CsTa3O12Se2 (P-3m1), W_Ta, 2d site at (1/3, 2/3, 0.3) | r²SCAN with HSE06 band edges | number of unpaired electrons in the +1 charge state: 0.00 | number of unpaired electrons in the 0 charge state: 1 | number of unpaired electrons in the -2 charge state: 1
Ni2TaTe2 (Pnma) | r²SCAN+rVV10 | E_exf per unit area: 23.1 meV/Å^2 | layer exfoliation energy (ΔE_exf): 53 meV/atom | monolayer density of states at the Fermi level: 0.42 per eV per atom | single-layer work function Φ: 4.47 eV | vertical distance between the top and bottom atoms of a layer: 5.45 Å